Simulation summary

HSE06-D3(BJ)//r²SCAN+rVV10 gives the reaction Ga* + en(g) → Ga(en)* (en = ethylenediamine) at a top Ga atom (originally bonded to 3 F and 2 O) on fluorinated β-Ga2O3(010), with 11.6 F per nm² (1.37 nm² cell) (remark: not checked against measurements; the surface is metastable, as it has a lower form) a ΔE_uptake of the ligand of -3.22 eV. rev-vdW-DF2//r²SCAN+rVV10 gives the reaction Cd* + F* + HI(g) → CdI* + HF(g) at a top Cd atom (originally bonded to 7 F) on (111)-oriented CdF₂ surface (1.50 nm² cell) (remark: not checked against measurements) a ΔE_uptake of the ligand of -1.18 eV. RPBE//r²SCAN+rVV10 gives the reaction Hf(acac)3* + F* + Hacac(g) → Hf(acac)4* + HF(g) at a top Hf atom (originally bonded to 6 F) on (-111)-oriented HfF₄ surface (1.78 nm² cell) (remark: not checked against measurements; a state may be metastable; crowded by its periodic images) a ΔE_uptake of the ligand of 2.18 eV. rev-vdW-DF2//r²SCAN+rVV10 predicts that the reaction Ga(SCH3)2* + F* + CH3SH(g) → Ga(SCH3)3* + HF(g) at a top Ga atom (originally bonded to 5 F) on fivefold site of GaF₃(01-12) (2.01 nm² cell) (remark: not checked against measurements; a state may be metastable) has a ΔE_uptake of the ligand of 0.40 eV. HSE06-D3(BJ)//r²SCAN+rVV10 gives the reaction Zr(dmae)2* + F* + Hdmae(g) → Zr(dmae)3* + HF(g) (dmae = 2-dimethylaminoethoxide) at a top Zr atom (originally bonded to 6 F; already out on the surface, 6.4 Å from its lattice site) on fluorinated (-111) surface of monoclinic ZrO₂ with 18.0 F atoms per nm² (in a rebuilt form of the surface, 1.33 nm² cell) (remark: not checked against measurements; crowded by its periodic images; includes a rearrangement of the surface; the surface has many rebuilt forms, and lower ones may exist; the surface is metastable, as it has a lower form) a ΔE_uptake of the ligand of 0.05 eV. HSE06-D3(BJ)//r²SCAN+rVV10 predicts that the reaction Cu* + CNCH3(g) → Cu(CNCH3)* at a top Cu atom (originally bonded to 4 Cl) on (001)-oriented CuCl₂ surface (1.67 nm² cell) (remark: not checked against measurements; a lower magnetic state may exist; a structure isn't fully relaxed; another spin state is close in energy; includes a change of distant moments; its electronic state is in doubt) has a ΔE_uptake of the ligand of 0.17 eV. RPBE//r²SCAN+rVV10 predicts that the reaction Si(acac)* + Hacac(g) → Si(acac)2* + H* (on O) at a top Si atom (originally bonded to 4 O) on amorphous SiO₂ at a free-OH density of 1.4 nm⁻² (1.45 nm² cell) (remark: not checked against measurements; a state may be metastable; another Si also takes a fifth neighbour, which the equation doesn't show; crowded by its periodic images; one patch of a glass that a learned potential made; the site is in a strained three-membered ring; the surface is metastable, as it has a lower form) has a ΔE_uptake of the ligand of 0.39 eV. r²SCAN+rVV10 gives the reaction Sn* + F* + CH3SH(g) → Sn(SCH3)* + HF(g) at a top Sn atom (originally bonded to 6 F) on (001)-oriented SnF₄ surface (1.65 nm² cell) (remark: not checked against measurements) a ΔE_uptake of the ligand of -0.44 eV. RPBE//r²SCAN+rVV10 predicts that the reaction Ti* + CH3COOH(g) → Ti(CH3COO)* + H* (on O) at a top Ti atom (originally bonded to 5 O) on pristine anatase TiO₂(101) (1.55 nm² cell) (remark: not checked against measurements) has a ΔE_uptake of the ligand of -0.25 eV. HSE06-D3(BJ)//r²SCAN+rVV10 gives the reaction YCl3* + DME(g) → YCl3(DME)* (DME = 1,2-dimethoxyethane) at a top Y atom (originally bonded to 5 O) on (111)-oriented bixbyite Y₂O₃ with a clean surface (1.94 nm² cell) (remark: not checked against measurements; a state may be metastable) a ΔE_uptake of the ligand of -0.69 eV. RPBE//r²SCAN+rVV10 predicts that the reaction Al* + DME(g) → Al(DME)* (DME = 1,2-dimethoxyethane) at the added Al atom (originally bonded to 5 F) on alpha-AlF₃ (01-12) slab with one surplus AlF₃ formula unit on the surface (1.92 nm² cell) (remark: not checked against measurements; a state may be metastable) has a ΔE_uptake of the ligand of -0.85 eV. r²SCAN+rVV10 gives the reaction Cu* + Cl* + CH3SH(g) → Cu(SCH3)* + HCl(g) at a top Cu atom (originally bonded to 3 Cl) on (110)-oriented CuCl surface (1.60 nm² cell) (remark: not checked against measurements; the whole slab distorted, so it may not be the real surface) a ΔE_uptake of the ligand of -0.50 eV.